First-principles data

Ni<sub>4</sub>Sc<sub>3</sub>Ge<sub>4</sub> (space group No. 71), germanium-site silicon (9-fold site), sublattice concentration 1/12
functional: LDA
remark: doubtful: it includes the strain energy of another functional's geometry
substitution energy: -0.07 eV

Fe6CoPd5 (space group Immm), (001) surface, 11.2 Å film
functional: r²SCAN
density of states within about 0.2 eV of the Fermi level: 0.747 states/eV per atom
spin polarisation near the Fermi level: -63.70 %
largest spin moment on one atom: 3.325 μB

SnGe<sub>6</sub>STe<sub>6</sub> (space group No. 8), neutral oxygen interstitial defect, supercell size: 42 atoms
functional: r²SCAN+rVV10
computed widest gap near the Fermi level: 0.406 eV
computed gap between filled and empty levels: 0.000 eV

Y2SSeH2 (space group P-3m1), (11-20) surface, 5.6 Å film
functional: HSE
computed smallest direct gap: 2.606 eV

Ti3SnC (space group C2/m), W substituting for Ti (site 2 of 2), 1 in 18
functional: PET-MAD-S 1.6 (machine-learned potential)
remark: doubtful
substitution energy: 1.60 eV

In<sub>2</sub>Ag<sub>3</sub>La (space group No. 194)
functional: GGA-PBEsol
formation energy: -0.27 eV per atom

RuCaB (space group No. 129), neutral ruthenium monovacancy, pure-element reservoirs, 24-atom supercell
functional: HSE
remark: doubtful: it includes the strain energy of another functional's geometry
formation energy: 3.40 eV

MgCdHg2S4 (space group I-42m)
functional: GGA-PBEsol
volume: 24.5 Å³ per atom

Sn<sub>3</sub>Ge<sub>5</sub>Si<sub>4</sub> (space group No. 8), neutral tin antisite on the silicon site (next to 1 Ge and 3 Sn), supercell size: 36 atoms
functional: r²SCAN
mean outward shift of the defect site's first shell of neighbours: 0.161 Å
largest shift of a host atom: 0.182 Å

TlLaInCuCl6 (space group R3)
functional: GGA-PBEsol
formation energy: -1.34 eV per atom

Al<sub>4</sub>TaTi (space group No. 119), aluminum-site gallium (next to 8 Al and 4 Ti), sublattice concentration 1/16
functional: MVS
density of states within about 0.4 eV of the Fermi level: 0.420 states/eV per atom

FeRuCoNi (space group Fmmm)
functional: BEEF-vdW
density of states within about 0.4 eV of the Fermi level: 1.247 states/eV per atom
spin polarisation near the Fermi level: 1.21 %
largest spin moment on one atom: 2.454 μB

CoNb<sub>2</sub>Si<sub>2</sub> (space group No. 71)
functional: r²SCAN
computed band gap: 0.00 eV

TiV2 (space group P63/mmc)
functional: r²SCAN+D3(BJ)
volume: 14.4 Å³ per atom

ordered Ba<sub>0.5</sub>Sr<sub>0.25</sub>Ca<sub>0.25</sub>Se (space group No. 10), neutral barium interstitial, pure-element reservoirs, 32-atom supercell
functional: r²SCAN
formation energy: 2.73 eV

(11-20) SnPbO<sub>3</sub> surface (space group No. 148), 10.9 Å thick film
functional: HSE
surface energy: 0.62 J/m²